Calculated properties

Calculations on GaAlNAs (space group P222₁, #17) with DFT-HSE06 yield a calculated Eg of 0.00 eV.

Calculations on Zn2SiO4-III (space group Pnma) with r2SCAN+D3(BJ)-ATM yield a direction-averaged optical dielectric constant of 2.998 and an isotropically averaged refractive index n(λ → ∞) of 1.731. In the lab, Zn2SiO4 (willemite, R-3) shows a refractive index of 1.7 (at 589 nm).

Calculations on Au₆AgPd (space group Cmmm, #65) with HSE12 yield a calculated Eg of 0.00 eV.

With DFT (LDA), we obtain for 1T-TiS₂ (space group P3̄m1, #164) (uniaxial strain ε = -1% along [112̄0]) a wavenumber of the lowest-lying optical phonon at the Brillouin zone centre (negative if imaginary) of 197.6 1/cm.

With HSE12, we obtain for La2Ag4ZnIn3 (space group Amm2) (+2.25% shear strain between [100] and [010]) (remark: doubtful) a density of states within about 0.2 eV of the Fermi energy of 0.435 states/eV per atom.

Calculations on Mo6SiAs (space group Pm-3) with LAK yield a formation energy per atom of -0.15 eV atom⁻¹.

Calculations on SrBi₂S₄ (space group R3̄m, #166) with r2SCAN+rVV10+SOC yield a direction-averaged hole mass mh (harmonic mean) of 0.595 m₀.

Calculations on TiGeO₄ (space group I4̄m2, #119) (biaxially strained by -1.2% in the (001) plane) with DFT-PBEsol yield a (001) out-of-plane strain of 1.441 %.

Calculations on β-AlGaO₃ with DFT-PBEsol yield a shear sound speed (polycrystalline) of 4.221 km s⁻¹ and a Debye characteristic temperature from elastic data of 649.2 K.

With PET-OMAD-S (machine-learned potential), we obtain for Au₂Ag (space group Immm, #71) a Hill-averaged shear modulus GH of 30.55 GPa, a Young's modulus (Voigt–Reuss–Hill average) of 85.40 GPa, an isotropic Poisson ratio (VRH) of 0.398, a longitudinal acoustic velocity (polycrystalline average) of 3.306 km s⁻¹, a shear sound speed (polycrystalline) of 1.361 km s⁻¹ and a Debye characteristic temperature from elastic data of 178.9 K.

Calculations on Cd₆SeTe₅ (space group R3, #146) with Stillinger-Weber (force field) yield a wavenumber of the lowest-lying optical phonon at the Brillouin zone centre (negative if imaginary) of 55.85 1/cm.

With HSE03, we obtain for Ba₄Hg₂BiAsSb₂ (space group Pm, #6) a cell volume per atom of 36.9 A^3/atom.

Calculations on A15 Ta3Au (space group Pm-3n) (+1% biaxial strain in the (001) plane) with HSE12 yield a wavenumber of the lowest-lying optical phonon at the Brillouin zone centre (negative if imaginary) of 74.22 1/cm.

With SevenNet-0 (machine-learned potential), we obtain for CaPtGe (space group Imm2, #44) (external pressure of 1.5 GPa) a wavenumber of the lowest-lying optical phonon at the Brillouin zone centre (negative if imaginary) of 61.23 1/cm.

Calculations on Gd2S3-type Sc₂O₃ with DFT-HSE06 yield a calculated Eg of 3.99 eV. Experimentally, Sc2O3 (Ia-3) has a band gap of 6.0 eV (approximate).

With GAM, we obtain for In₃GaN₂As₂ (space group Cm, #8) a wavenumber of the lowest-lying optical phonon at the Brillouin zone centre (negative if imaginary) of 53.72 1/cm.

Calculations on Fr₂RbH₃ (space group I4/mmm, #139) with DFT-PBEsol yield a Debye characteristic temperature from elastic data of 134.1 K.

Calculations on ScAg₃As₂O₈ (space group C2/m, #12) (external pressure of 6 GPa) with DFT-r2SCAN yield a wavenumber of the lowest-lying optical phonon at the Brillouin zone centre (negative if imaginary) of -53.95 1/cm.

Calculations on CdRhPdZn (space group F4̄3m, #216) with rSCAN yield a cell volume per atom of 15.2 A^3/atom.

With DFT-HSE06, we obtain for AgScMnCl₆ (space group P312, #149) (remark: without LO-TO splitting) a highest optical phonon frequency at Γ of 298 1/cm.

With DFT-PBEsol, we obtain for ZrNb₂CN₂ (space group Imm2, #44) (remark: without LO-TO splitting) a highest optical phonon frequency at Γ of 651 1/cm.

With AM05, we obtain for Cu2CrScO4 (space group C2/m) a largest local magnetic moment (spin contribution) of 2.745 μB.

Calculations on SrPtCuZn (space group R3m, #160) with vdW-DF3-opt2 yield a density of states within about 0.2 eV of the Fermi energy of 0.376 states/eV per atom and a Fermi-surface average of vF of 6.213 10⁵ m/s.

With DFT-HSE06, we obtain for MoAlB₄ (space group P6/mmm, #191) (uniaxial strain ε = -2.4% along [11̄00]) a cell volume per atom of 8.4 A^3/atom.

Calculations on Zr5Mo2 (space group I4/mmm) with OFR2 yield a cell volume per atom of 20.2 A^3/atom.

With PET-OMAD-S (machine-learned potential), we obtain for IrCu (space group R3̄m, #166) a wavenumber of the lowest-lying optical phonon at the Brillouin zone centre (negative if imaginary) of 131.8 1/cm.

With PET-OMAD-S (machine-learned potential), we obtain for MoRuAg (space group I4mm, #107) a wavenumber of the lowest-lying optical phonon at the Brillouin zone centre (negative if imaginary) of 111.3 1/cm.

With DFT-r2SCAN, we obtain for TiTaAlC (space group P6̄m2, #187) a density of states within about 0.2 eV of the Fermi energy of 0.349 states/eV per atom and a ΔE (vs. P63mc phase) of -0.01 meV/atom.

Calculations on Ca2Ti2SnSiO10 (space group C2) (+1.5% biaxial strain in the (010) plane) with r2SCAN+D3(BJ) yield a cell volume per atom of 12.5 A^3/atom.

Calculations on TaWMo₂N₄ (space group P3̄m1, #164) with r2SCAN+SOC yield a cell volume per atom of 10.2 A^3/atom.

Calculations on WRuAg2 (space group I-4m2) with DFT (LDA) (remark: doubtful: it includes the strain energy of another functional's geometry) yield a formation energy per atom of 0.54 eV atom⁻¹.

Calculations on HfNiCu (space group I4mm, #107) with DFT-HSE06 yield a cell volume per atom of 14.6 A^3/atom.